First-principles data

Crystal; System; Theory; Remark; Result
Br-terminated Ge(001)-(2×1); "reaction H2(g) + Br* → H* + HBr(g) (exchange with a surface group; the two bonds swap partners) at a surface Ge atom, 2.56 nm² surface cell"; RPBE//r²SCAN+rVV10; not checked against measurements; "adsorption energy before reaction (negative if bound) 0.02 eV; reaction energy (from the separated reactants to the separated products) 0.42 eV; reaction energy (from the separated reactants to the adsorbed products, before desorption) 0.45 eV; desorption energy of the gaseous product -0.03 eV"
H-terminated Si(001)-(2×1); "reaction GeH4(g) + H* → GeH3* + H2(g) (exchange with a surface group; the molecule's Ge atom gives one of its own H atoms to the leaving group, and takes the surface's) at a surface Si atom, 2.36 nm² surface cell"; RPBE//r²SCAN+rVV10; not checked against measurements; "adsorption energy before reaction (negative if bound) 0.18 eV; reaction energy (from the separated reactants to the separated products) -0.09 eV; reaction energy (from the separated reactants to the adsorbed products, before desorption) -0.09 eV; desorption energy of the gaseous product 0.00 eV"
a-SiO2 carrying 1.4 free OH nm⁻²; ligand transfer O* + CCl4 → O-CCl3* + Cl*, which hands Cl to a top Si atom (originally bonded to 4 O), 1.45 nm² surface cell; HSE06-D3(BJ)//r²SCAN+rVV10 with a CCSD(T) cluster correction; "not checked against measurements; one patch of a glass that a learned potential made; the site is in a strained three-membered ring; the surface is metastable, as it has a lower form"; "adsorption energy before reaction (negative if bound) -0.61 eV; reaction energy (from the separated reactants to the product) -1.64 eV"
bare W(110); etch step HF(g) → F (on 1 W) + H (on 2 W) (HF breaking its H-F bond), 1.13 nm² cell; rev-vdW-DF2//r²SCAN+rVV10; not checked against measurements; "adsorption energy before reaction (negative if bound) -0.30 eV; reaction energy (from the separated reactants to the product) -1.80 eV"
Si(001)-(2×1) with spectator H adatoms and a single Sb atom buried directly below the reaction site; reaction Ge2H6(g) → GeH3* + GeH3* (dissociative adsorption) at the two atoms of one dimer (bare Si and bare Si), 2.36 nm² surface cell; HSE06-D3(BJ)//r²SCAN+rVV10; not checked against measurements; "adsorption energy before reaction (negative if bound) -0.64 eV; reaction energy (from the separated reactants to the product) -1.80 eV"
2×1-reconstructed Si(001), otherwise H-terminated; reaction Si2H6(g) → SiH3* + SiH3* (dissociative adsorption) at neighbouring atoms of two dimers in one row (bare Ge and bare Ge), 2.36 nm² surface cell; RPBE//r²SCAN+rVV10; not checked against measurements; "adsorption energy before reaction (negative if bound) 0.33 eV; reaction energy (from the separated reactants to the product) -1.64 eV"
β-Si3N4(0001) with 6.0 F and 6.0 NH per nm²; etch step (*N)2(*NH)SiF + HCl(g) → (*N)2SiClF···*NH2 (HCl adding across the Si-N back bond (to *NH)), 1.50 nm² cell; HSE06-D3(BJ)//r²SCAN+rVV10 with a CCSD(T) cluster correction; not checked against measurements; "adsorption energy before reaction (negative if bound) -0.26 eV; reaction energy (from the separated reactants to the product) 0.95 eV"
H-terminated 4H-SiC(000-1) with bilayer steps; reaction SiHCl(g) + H* → SiH2Cl* (insertion in a surface bond) at a surface Si atom at a step's edge, 2.62 nm² surface cell; HSE06-D3(BJ)//r²SCAN+rVV10; not checked against measurements; "adsorption energy before reaction (negative if bound) -1.08 eV; reaction energy (from the separated reactants to the product) -2.31 eV"
hydroxylated α-Al2O3(0001), with 15.3 bridging OH per nm²; reaction O-H* + HfCl4 → O-HfCl3* + HCl (first ligand exchange), 1.37 nm² cell; RPBE//r²SCAN+rVV10; not checked against measurements; "adsorption energy before reaction (negative if bound) -0.60 eV; reaction energy (from the separated reactants to the separated products, at the best site found) -0.61 eV"
H-covered In0.5Ga0.5P(001)-2×2; "reaction Zn(CH3)2(g) + H* → ZnCH3* + CH4(g) (exchange with a surface group; the molecule's C atom bonds to the surface group's H atom, and the rest of the molecule stays on the surface) at a surface P atom, one H on each dimer, 1.28 nm² cell"; r²SCAN+rVV10; "not checked against measurements; one random arrangement of the alloy"; "adsorption energy before reaction (negative if bound) -0.62 eV; reaction energy (from the separated reactants to the separated products) -1.21 eV; reaction energy (from the separated reactants to the adsorbed products, before desorption) -1.34 eV; desorption energy of the gaseous product 0.12 eV"
fluorinated anatase TiO2(001), with 4.7 terminal F per nm²; etch step HCl(g) → Cl (on 1 Ti) + H (on 1 O) (HCl splitting its H-Cl bond, starting over Ti and O), 1.28 nm² surface cell; ωB97M-V//r²SCAN+rVV10; not checked against measurements; "adsorption energy before reaction (negative if bound) -0.22 eV; reaction energy (from the separated reactants to the product) -0.62 eV"
amorphous HfO2 with 6.7 F per nm²; etch step HBr(g) → Br (on 1 Hf) + H (on 1 O) (HBr splitting its H-Br bond, starting over Hf and O), 1.19 nm² cell; r²SCAN+rVV10; "not checked against measurements; one patch of a glass that a learned potential made; the surface is metastable, as it has a lower form"; "adsorption energy before reaction (negative if bound) -0.58 eV; reaction energy (from the separated reactants to the product) -1.15 eV"
amorphous Ta2O5 with an areal OH density of 4.7 groups/nm²; reaction O-H* + Ta(NMe2)5 → O-Ta(NMe2)4* + HNMe2 (first ligand exchange), 1.27 nm² surface cell; r²SCAN+rVV10; "not checked against measurements; one patch of a glass that a learned potential made"; "adsorption energy before reaction (negative if bound) -1.31 eV; reaction energy (from the separated reactants to the separated products) -1.75 eV; reaction energy (from the separated reactants to the separated products, at the best site found) -1.96 eV; reaction energy (from the separated reactants to the adsorbed products, before desorption) -2.76 eV; desorption energy of the gaseous product 1.02 eV"
H-covered AlN(0001)-2×2 with N adatoms; "reaction Ga(CH3)3(g) + H* → Ga(CH3)2* + CH4(g) (exchange with a surface group; the molecule's C atom bonds to the surface group's H atom, and the rest of the molecule stays on the surface) at a surface N adatom, 1.00 nm² cell"; HSE06-D3(BJ)//r²SCAN+rVV10; not checked against measurements; "adsorption energy before reaction (negative if bound) -1.20 eV; reaction energy (from the separated reactants to the separated products) -1.04 eV; reaction energy (from the separated reactants to the adsorbed products, before desorption) -1.34 eV; desorption energy of the gaseous product 0.29 eV"
otherwise adsorbate-free GaP(001) in the 2×4 mixed-dimer structure; "reaction H2(g) + CH3* → H* + CH4(g) (exchange with a surface group; the molecule's H atom bonds to the surface group's C atom, and the rest of the molecule stays on the surface) at a surface Ga atom, P-H at a neighbouring site, 2.36 nm² periodic surface cell"; ωB97M-V//r²SCAN+rVV10; not checked against measurements; "adsorption energy before reaction (negative if bound) -0.08 eV; reaction energy (from the separated reactants to the separated products) -0.41 eV; reaction energy (from the separated reactants to the adsorbed products, before desorption) -0.55 eV; desorption energy of the gaseous product 0.14 eV"